{"compound": "monoclinic Sr2CeNpN4", "space_group": "P2/m", "method": "hybrid DFT (HSE06)", "theoretical minimum vertical gap between the valence and conduction bands [eV]": 0.93}
{"compound": "monoclinic SrSeO3", "space_group": "P21/m", "method": "GW (G0W0@r²SCAN)", "theoretical minimum vertical gap between the valence and conduction bands [eV]": 6.44, "Z_VBM": 0.79, "QP renormalization factor Z_CBM": 0.83, "theoretical Eg^SOC [eV]": 6.43, "theoretical smallest direct gap including spin–orbit coupling (SOC) [eV]": 6.43}
{"compound": "tetragonal YAgTe2O8", "space_group": "I-4", "method": "DFT (r2SCAN)", "theoretical minimum vertical gap between the valence and conduction bands [eV]": 1.25, "theoretical Eg^SOC [eV]": 0.82}
{"compound": "Fr4AtBr3", "space_group": "Cmmm", "method": "hybrid DFT (HSE06)", "theoretical minimum vertical gap between the valence and conduction bands [eV]": 4.17, "theoretical Eg^SOC [eV]": 3.41, "theoretical smallest direct gap including spin–orbit coupling (SOC) [eV]": 3.41}
{"compound": "trigonal Rb3Zn2NiF9", "space_group": "P-3m1", "method": "hybrid DFT (HSE06)", "theoretical minimum vertical gap between the valence and conduction bands [eV]": 6.36}
{"compound": "hexagonal ordered Cs0.5Rb0.5GdS2", "space_group": "P-6m2", "method": "r²SCAN+rVV10", "theoretical minimum vertical gap between the valence and conduction bands [eV]": 2.60}
{"compound": "rhombohedral ZnThN2", "space_group": "R-3m", "method": "hybrid DFT (HSE06)", "theoretical minimum vertical gap between the valence and conduction bands [eV]": 3.14, "theoretical Eg^SOC [eV]": 2.85, "theoretical smallest direct gap including spin–orbit coupling (SOC) [eV]": 2.89}
{"compound": "orthorhombic BaMg2As2", "space_group": "Pnma", "method": "r²SCAN+rVV10", "theoretical minimum vertical gap between the valence and conduction bands [eV]": 1.44}